formula  symmetry  system  method  surface energy per unit area [J/m²]
Al₆Pt₃Ni  P3̄m1  (112̄0) facet, spin-restricted  DFT (r2SCAN)  1.62
MoNaO₃  Im3̄  (110) facet  DFT (r2SCAN)  1.20
Al₂CuRh  Fm3̄m  (110) facet  DFT (r2SCAN)  1.48
TiCd₂Te₄  I4̄  (001) facet  r2SCAN+rVV10  0.33
LaOs  P63/mmc  (21-30) surface  DFT-LDA  1.30
Sn₅InPt₃  C2/c  (211̄) facet  DFT (r2SCAN)  0.75
PbSnP4N8  Pc  (001) surface  r2SCAN+rVV10  1.43
Sn5O6  C2/c  (100) surface  DFT (r2SCAN)  0.07